DFT results

We ran r2SCAN+rVV10 on a gain peak (mostly the O-H stretch of hydrogen-bonded OH bonded to Si; the higher in wavenumber of 2 such) in the infrared difference spectrum (after less before, reacting groups only, field normal to the surface, 20 cm-1 line width) of the step O-H* + O-Hf(OH)3* → (O)2Hf(OH)2* + H2O (earlier: HfCl4 binds at O-H and loses Cl as HCl, then H2O replaces the grafted group's Cl with OH, releasing HCl (three times)) on amorphous SiO2 with 4.1 OH per nm² (1.5 nm² cell) (remark: such values missed their lab check in r2SCAN+rVV10; one small patch, and a learned potential made the glass; the product may have lower forms) and found that its wave number (harmonic) is 3422 cm-1.